Calculated properties

We ran r2SCAN meta-GGA on tungsten atom replacing iridium at the Σ3 [1-10](112) symmetric tilt grain boundary in IrAl of CsCl type (substituting on the most open Ir site, one solute atom per 0.88 nm²) (remark: not checked against measurements) and found that its energy of the segregated solute minus that of the solute on a substitutional site in bulk IrAl is -0.25 eV.
We ran DFT (PBEsol) on Al substituting for Ir at the metastable form of the coincidence interface of IrAl(110) with O-terminated α-quartz SiO2(0001) (one antisite atom per 1.27 nm², matched at 10:6 surface cells, rotated by 0°, SiO2 strained by 1.4% and -0.6%) (remark: not checked against measurements; an idealized interface, with no sites tried inside the SiO2; the partner has distorted; the clean interface may be only metastable) and found that its segregation energy at the most stable site, relative to a substitutional site in bulk IrAl (negative = favorable segregation) is -5.29 eV.
When S substituting for Al at the coincidence interface of IrAl(110) with Ta-terminated WC-type TaN(0001) (substituting on the most compressed Al site, one solute atom per 1.14 nm², matched at 9:16 surface cells, rotated by 5.9°, TaN strained by -0.4% and -4.2%) is calculated with r2SCAN meta-GGA (remark: not checked against measurements; an idealized interface, with no sites tried inside the TaN), the energy of the segregated solute minus that of the solute on a substitutional site in bulk IrAl is -0.42 eV.